Q: What does r²SCAN+rVV10 give for In2VAsSe6 [Pm]?
A: The enthalpy of formation is -0.58 eV per atom.

Task: estimate the DFT-PBEsol result for YFe2Ge2 [I4/mmm].
Answer: enthalpy of formation -0.53 eV per atom